Computed values

Task: estimate the rev-vdW-DF2 result for the surface step Si₃H₈* → SiH₃SiH₂* + SiH₃* on Si-terminated tetragonal WSi₂(112) with a preadsorbed Si coverage of 14.5 nm⁻² (1.24 nm² cell) (remark: this method missed its lab check on clean surfaces' barriers; an adsorbed state may be short-lived; the surface itself rearranges; the layer rearranges into a lower form than its reference; the search may have missed a lower arrangement of the layer).
Answer: Ea of the reverse step, with the products adsorbed apart as the reference 2.38 eV

Task: estimate the GGA-PBEsol result for the band of the Si-O stretch of OH bonded to Si (the higher in wavenumber of 2 such; 2 modes per cell) at the reacting site before the step O-H* + O-Hf(C5H5)(NMe2)2* → (O)2Hf(C5H5)(NMe2)* + HNMe2 (earlier: HfCp(NMe2)3 binds at O-H and loses NMe2 as HNMe2) on SiO₂ (amorphous, surface OH: 4.1 nm⁻²) (1.5 nm² cell) (remark: not checked against measurements; one small patch, and a learned potential made the glass).
Answer: infrared intensity I⊥ (per cell, field perpendicular to the surface plane) 270 km/mol

Task: estimate the LAK on r²SCAN geometries result for an O atom (bonded to 2 In and 1 Ga at 1.79 to 2.13 Å) in amorphous oxide of In and Ga in the atomic ratio 3:1 (defect-free, quenched sample 5) (remark: such values missed their lab check; a learned potential made the glass).
Answer: ¹⁷O quadrupolar coupling constant C_Q 5.13 MHz

Task: estimate the rev-vdW-DF2 result for the reaction Mo(Cp)* → Mo(cyclo[CCHCHCHCH])* + H* on Mo/Si-terminated tetragonal MoSi2(110) (remark: this method puts whole depositions too far uphill).
Answer: reaction energy with each species adsorbed separately 0.33 eV

Q: What does r²SCAN+rVV10 give for a surface Pt atom (bonded to 9 Pt, and to O of the adsorbate; level with the adsorbate-free surface's top heavy atom; one of 6 alike) beside reacted O3 (split into O2 (on Pt) and O (on Pt)) on adsorbate-free Pt(111) (coverage 0.94 per nm²) (remark: other products may be lower)?
A: The smallest bond length d(Pt–Pt) is 2.70 Å, the maximum bond distance r_max(Pt–Pt) is 3.06 Å and the Pt–O bond length to the adsorbate is 2.14 Å.

Task: estimate the r²SCAN-D4//ωB97X-D3(BJ) result for the reactant complex of the gas-phase reaction CoCp2 + Si(OCH3)(OSiH3)3 → Co(CH3O)Cp + Si(OSiH3)3(cyclo[CHCHCHCHCH]) (doublet; second reactant: a molecular model of a methoxy group; surface modeled: silica) (remark: not checked against measurements).
Answer: H_rel (298 K, separated reactants as zero) -18.9 kJ mol⁻¹

Q: What does rev-vdW-DF2 give for the reaction Ni(CH2CHCH2)(Cp)* → Ni(cyclo[CCHCHCHCH])(CH2CHCH2)* + H* on Al/Ni-terminated NiAl(110) precovered with 5.3 CH3 per nm² (0.94 nm² cell)?
A: The C–H distance in the transition state, breaking bond is 1.68 Å, the absolute value of the transition-state imaginary frequency, frozen slab is 743 cm^-1, the net atomic Bader charges summed over the adsorbate in the transition state is -0.47 e and the zero-point energy correction to the forward activation energy is -0.17 eV.

Task: estimate the r²SCAN-D4/SMD//B3LYP-D4 with no outer waters result for the aqueous conversion of [TeO2(C2H4NO2)2(OH)]⁻ (distorted octahedral, singlet, ligand bound by 2 amine N and 1 carboxyl O) to [TeO(C2H4NO2)2(OH)3]⁻ (octahedral, singlet, ligand bound by 2 amine N) (balanced by liquid water; ligand, in any protonation state: glycinate) (remark: not checked against measurements).
Answer: ΔG⦵ at 25 °C 8.6 kJ mol⁻¹